At the r2SCAN level, BiMgF$_5$ (C2/c) shows an electron effective mass for density of states calculations of 2.7 m0, an effective density of states in the conduction band at 300 K of 1.1e+20 cm⁻³, an energy difference between the first and second conduction bands of 0.44 eV, a hole effective mass m$_h$* of 4.1 m0, a hole DOS effective mass of 5.8 m0 and a 300 K effective density of valence-band states N$_V$ of 3.5e+20 cm⁻³.
At the r2SCAN+rVV10 level, MgScInTe$_3$ (Cmcm) shows an electron effective mass for density of states calculations of 2.4 m0, an effective density of states in the conduction band at 300 K of 9.2e+19 cm⁻³, an energy difference between the first and second conduction bands of 0.00 eV, a hole effective mass m$_h$* of 0.55 m0, a hole DOS effective mass of 1.4 m0 and a 300 K effective density of valence-band states N$_V$ of 4e+19 cm⁻³.
At the r2SCAN+rVV10 level, CdS (cadmium monosulfide) (R3m) shows an electron effective mass for density of states calculations of 0.16 m0, an effective density of states in the conduction band at 300 K of 1.6e+18 cm⁻³, an energy difference between the first and second conduction bands of 1.59 eV, a hole effective mass m$_h$* of 1.2 m0, a hole DOS effective mass of 2.0 m0 and a 300 K effective density of valence-band states N$_V$ of 6.9e+19 cm⁻³. Measurements on CdS (phase not stated) find a hole mass of 0.8 m_e (weighted average).
According to r2SCAN+rVV10, C30H44N2O4 (P-1) has an electron effective mass for density of states calculations of 9.9 m0, an effective density of states in the conduction band at 300 K of 7.9e+20 cm⁻³, an energy difference between the first and second conduction bands of 1.15 eV, a hole effective mass m$_h$* of 1.8 m0, a hole DOS effective mass of 4.2 m0 and a 300 K effective density of valence-band states N$_V$ of 2.1e+20 cm⁻³.
At the r2SCAN+U level, orthorhombic Li₂UCl₅ (Pmmn, No. 59) shows an electron effective mass for density of states calculations of 4.6 m0, an effective density of states in the conduction band at 300 K of 2.5e+20 cm⁻³, an energy difference from the first conduction band to the next with the same spin of 0.00 eV, a hole DOS effective mass of 26 m0, a 300 K effective density of valence-band states N$_V$ of 3.3e+21 cm⁻³ and a VB1–VB2 splitting in the spin channel of the VBM of 0.00 eV.
At the r2SCAN+rVV10 level, C$_{18}$H$_{16}$N$_2$O$_6$ (P$\bar{1}$) shows an electron effective mass for density of states calculations of 7.2 m0, an effective density of states in the conduction band at 300 K of 4.9e+20 cm⁻³, an energy difference between the first and second conduction bands of 0.94 eV, a hole effective mass m$_h$* of 2.6 m0, a hole DOS effective mass of 5.0 m0 and a 300 K effective density of valence-band states N$_V$ of 2.8e+20 cm⁻³.
According to r2SCAN, Ca$_6$AsP$_2$N (P2$_1$/c) has an electron effective mass for density of states calculations of 0.43 m0, an effective density of states in the conduction band at 300 K of 7.1e+18 cm⁻³, an energy difference between the first and second conduction bands of 0.00 eV, a hole effective mass m$_h$* of 2.7 m0, a hole DOS effective mass of 3.7 m0 and a 300 K effective density of valence-band states N$_V$ of 1.8e+20 cm⁻³.
According to r2SCAN, LiLa(CO$_3$)$_2$ (C2/c) has an electron effective mass for density of states calculations of 14 m0, an effective density of states in the conduction band at 300 K of 1.3e+21 cm⁻³, an energy difference between the first and second conduction bands of 0.00 eV, a hole effective mass m$_h$* of 7.1 m0, a hole DOS effective mass of 11 m0 and a 300 K effective density of valence-band states N$_V$ of 9e+20 cm⁻³.